DFT results

Compound  System  Theory  Remark  Rh 3d5/2 binding energy (referenced to the Fermi level, calibrated to one measured line) [eV]  ΔEB(Rh 3d5/2) relative to the substrate line [eV]  Rh 3d5/2 core-level shift excluding final-state screening, relative to the same line of the substrate [eV]  Core-hole screening contribution to the Rh 3d5/2 BE shift relative to the substrate signal [eV]
clean Rh(111) surface  surface Rh atom (bonded to H and 9 Rh; level with the adsorbate-free surface's top heavy atom) beside the adsorbed product of the step Pt(MeCp)Me3 → Pt(MeCp)Me2* + Me*, coverage 1.01 × 10¹⁴ cm⁻²  r2SCAN ΔSCF on r2SCAN+rVV10 geometries  its lab check passed, but had no case like this; the product may have lower forms  306.92  -0.29  -0.40  0.11